Simulation summary

We ran HSE06 on Ag$_{3}$VO$_{4}$ in P2$_{1}$/m and found that its computed minimum vertical gap between the valence and conduction bands is 2.86 eV, its crystallographic density D$_{x}$ is 5.79 g cm⁻³ and its energy relative to the most stable decomposition products is 16 meV/atom. We ran r2SCAN on V$_{8}$WGe in C2/m and found that its net magnetization is 0.15 μB per atom. We ran r2SCAN on SrIn$_{2}$Ge$_{6}$As$_{2}$ in P-3m1 and found that its bulk modulus B$_{0}$ is 60 GPa. When VPd3S in Cc is calculated with r2SCAN, the elastic shear modulus is 26 GPa and the Young modulus is 73 GPa. When CoAlB$_{3}$O$_{7}$(OH) in P2$_{1}$/m is calculated with HSE06, the computed minimum vertical gap between the valence and conduction bands is 4.40 eV. When Ba8CuAuO8 in Cm (no spin) is calculated with r2SCAN, the formation energy per atom is -2.34 eV/atom. We ran r2SCAN+rVV10 on Sc(AsF$_{6}$)F$_{2}$ in P4$_{2}$/m and found that its net magnetization is 0.00 μB per atom. When Ge$_{2}$MoO$_{7}$ in P2$_{1}$/c is calculated with r2SCAN+rVV10, the crystallographic density D$_{x}$ is 5.73 g cm⁻³, the energy relative to the most stable decomposition products is 49 meV/atom and the E$_{coh}$ per atom is 5.34 eV/atom. When Bi$_{2}$GeTe$_{4}$ in R-3m is calculated with r2SCAN+rVV10, the elastic shear modulus is 22 GPa and the Young modulus is 54 GPa. When ZnTaN$_{2}$ in P6$_{3}$mc is calculated with r2SCAN (remark: the magnetic order is undecided), the net magnetization is 0.18 μB per atom. We ran r2SCAN on Ti2MnIn in Fm-3m and found that its formation energy per atom is -0.07 eV/atom. When Co2B in I4/mcm is calculated with r2SCAN, the bulk modulus B$_{0}$ is 280 GPa. When Hg3Cd4Te6I2 in Cm is calculated with G0W0@r2SCAN (with r2SCAN's spin-orbit coupling added), the computed lowest direct energy gap at the G0W0 level including spin–orbit interaction is 1.71 eV and the computed difference between the direct and fundamental band gaps (G0W0+SOC) is 0.00 eV. We ran HSE06 on cubic Cu$_{3}$B$_{7}$O$_{13}$Br boracite and found that its computed E$_{gap}$ is 3.14 eV. When Te$_{3}$S$_{5}$ in P-1 is calculated with r2SCAN+rVV10, the computed minimum vertical gap between the valence and conduction bands is 0.59 eV. We ran r2SCAN+DMFT at 600 K with a fixed double counting, paramagnetic on SrNiN in P42/mmc (double counting: fixed, bands: r2scan, kelvin: 600) and found that its paramagnetic DMFT band gap is 0.0 eV, its largest dynamically screened local magnetic moment along a single axis in the paramagnetic phase (DMFT) is 0.19 μ_B and its largest instantaneous local magnetic moment along one axis from DMFT is 1.06 μ_B.